First-principles data

monoclinic Hf2SnSe5Te (Cm), free-standing 2D crystal, 1 monolayer
functional: r2SCAN+D3(BJ)
remark: doubtful
conduction band minimum below the vacuum level: 5.5 eV

hexagonal Sc2Co3Al (P63/mmc), (10-10) facet, t_film = 4.3 Å
functional: DFT-PBEsol
mean nearest-neighbor separation: 2.376 Å
height difference between the highest and lowest nuclei in the film: 3.163 Å
minimum atomic pair distance r_min: 2.202 Å

monoclinic Nb2ReWSe8 (Cm)
functional: r2SCAN+rVV10
remark: doubtful: it includes the strain energy of another functional's geometry
E_form: -0.8 eV/atom

CuGa2PS2 (I-4m2)
functional: DFT-PBEsol
arithmetic mean of the Voigt and Reuss shear moduli: 41.47 GPa
VRH Young's modulus: 107.2 GPa
elastic stiffness coefficient c11: 153.8 GPa
elastic stiffness coefficient c12: 37.88 GPa
elastic stiffness coefficient c13: 67.97 GPa
elastic stiffness coefficient c33: 121.4 GPa

triclinic Sc5SeS5 (P-1), (010) facet, t_film = 10.9 Å
functional: HSE12s
workfunction: 3.3 eV

monoclinic ordered In0.5Al0.5Se (C2/c)
functional: TASK
electron effective mass m*: 0.27 m₀

monoclinic BaGaTaO5 (C2/c)
functional: SevenNet-l3i5 (machine-learned potential)
lowest ω_opt(Γ) (< 0 if imaginary): 48.26 cm-1

tetragonal CaLa2Si2 (P4/mbm), neutral silicon vacancy (V_Si), vs. pure elements, 30 atoms/cell
functional: DFT-PBEsol
formation enthalpy: 2.4 eV

Ta2Nb2Ru (I4/mmm), Sc substituting for Ta, 1 in 10
functional: DFT-r2SCAN
DOS within ~0.4 eV of E_F: 0.669 states/eV per atom

LaOBr, (101) thin film, ≈14-Å-thick layer
functional: DFT-r2SCAN
calculated lowest direct band-gap energy E_dir: 3.809 eV

tetragonal CoPt2Ni (P4/mmm), (110) facet, t_film = 3.8 Å
functional: MVS
magnetic moment: 1.0 μ_B/atom

tetragonal TiNi4 (I4/m), (110) facet, t_film = 11.9 Å
functional: HSE12s
remark: doubtful: it includes the strain energy of another functional's geometry
surface energy γ: 2.2 J/m²

rhombohedral Ba2AuN (R3m), (11-20) facet, t_film = 6.0 Å
functional: DFT-r2SCAN
conduction band minimum below the vacuum level: 1.7 eV

CoZnSn (Ama2)
functional: r2SCAN+rVV10
volume per atom: 17 Å3/atom

monoclinic RuO2 (C2/m), (100) facet, t_film = 20.7 Å
functional: r2SCAN+rVV10
calculated electronic band gap: 0.0 eV
experiment: bulk RuO2 (phase not stated): band gap = 0 eV (metallic, no gap)

CdZn3S2Se2 (Cm)
functional: DFT-r2SCAN
E_form: -0.9 eV/atom

hexagonal Sc2Se (P63/mmc), zirconium incorporated on the scandium sublattice (Zr_Sc), 1/16 substitution
functional: DFT (LDA)
DOS within ~0.4 eV of E_F: 1.291 states/eV per atom

In2Ga2P3As (Cm), (010) surface, 10.1 Å film
functional: DFT-HSE06
calculated electronic band gap: 2.0 eV

Pt4Pd4Zn (I4/mmm), (110) surface, 5.8 Å film
functional: DFT-r2SCAN
calculated electronic band gap: 0.0 eV

monoclinic ordered Cd0.8Zn0.2Se0.1S0.7Te0.2 (C2)
functional: DFT-r2SCAN
E_form: -0.7 eV/atom

CoPt4Ni4 (I4/mmm), (100) surface, 4.0 Å film
functional: MACE-MPA-0 (machine-learned potential)
surface energy γ: 2.1 J/m²

orthorhombic CrMn5 (Amm2)
functional: MACE-MPA-0 (machine-learned potential)
E_form: 0.0 eV/atom

cubic Ni2B (Fm-3m), (311) facet, t_film = 8.7 Å
functional: DFT (LDA)
DOS within ~0.2 eV of E_F: 0.402 states/eV per atom

Au (R-3m)
functional: r2SCAN+D3(BJ)
a-axis length: 2.888 Å
unit-cell parameter c: 7.150 Å

tetragonal BaGa3Al4 (P4/mmm)
functional: HSE12
remark: doubtful
DOS within ~0.4 eV of E_F: 0.200 states/eV per atom

orthorhombic ordered Hf0.5Ti0.5Si2 (Pmma)
functional: DFT-PBEsol
K_0: 140 GPa

tetragonal Mg3RhCu2 (P4/mmm), (110) facet, t_film = 6.6 Å
functional: r2SCAN+SOC
workfunction: 4.1 eV

cubic Mn5Fe3Co4Si4 (P-43m)
functional: PET-OMat-S (machine-learned potential)
arithmetic mean of the Voigt and Reuss shear moduli: 110.6 GPa
VRH Young's modulus: 286.1 GPa
maximum zone-centre vibrational frequency of the computational cell: 368.1 cm-1
mixing energy relative to Mn2CoSi and Fe2CoSi in the F-43m structure: -13.33 meV per atom
Hill-averaged Poisson ratio: 0.293
longitudinal sound speed in the polycrystalline material: 7.126 km s⁻¹

triclinic SiAsS (P-1), free-standing 2D crystal, thickness of 4 layers
functional: r2SCAN+D3(BJ)
direction-averaged hole mass m_h (harmonic mean): 1.755 m₀

trirutile Ta2VO6, manganese incorporated on the vanadium sublattice (Mn_V), 1/4 substitution
functional: DFT-r2SCAN
remark: not the ground state
calculated largest spacing between adjacent energy levels near the Fermi level: 0.365 eV
calculated energy gap between occupied and unoccupied states: 0.365 eV

rhombohedral NaLi2BiBr6 (R3)
functional: DFT-HSE06
calculated largest spacing between adjacent energy levels near the Fermi level: 4.192 eV
calculated energy gap between occupied and unoccupied states: 4.192 eV

rhombohedral CdInSbSe (R3m), (11-20) facet, t_film = 13.4 Å
functional: DFT-PBEsol
ionization potential (IP): 4.9 eV